Simulation summary

When the nitrogen–vacancy complex (N_O–V_In) in InGaZnO4 (P2/m, monoclinic) (Ga and Zn ordered in rows, charge 0, spin 1, on the In site with 6 O at a mean 2.19 Å and the O site with 1 Ga and 3 In at a mean 2.15 Å, about C1 symmetry, nucleus: Zn with 4 O at 1.94 to 2.19 Å and 1 N at 2.13 Å, 2.13 Å from the atom with the most spin) is calculated with HSE06 hybrid DFT (remark: the isotropic part lacks core polarization), the principal ⁶⁷Zn hyperfine value (smallest in size) is 20.6 MHz, the principal ⁶⁷Zn hyperfine value (middle in size) is 21.0 MHz and the principal ⁶⁷Zn hyperfine value (largest in size) is 29.7 MHz.
We ran HSE06 hybrid DFT on the indium–vacancy complex (In_Zn–V_Zn) in ZnO (charge +1, spin 1, about Cs symmetry, nucleus: Zn with 4 O at 1.94 to 2.00 Å, 2.0 Å from the atom with the most spin, mean of 2 alike, the lower in isotropic coupling's size of 2 such) (remark: the isotropic part lacks core polarization) and found that its principal ⁶⁷Zn hyperfine value (smallest in size) is -8.11 MHz, its principal ⁶⁷Zn hyperfine value (middle in size) is -8.83 MHz and its principal ⁶⁷Zn hyperfine value (largest in size) is -11.1 MHz.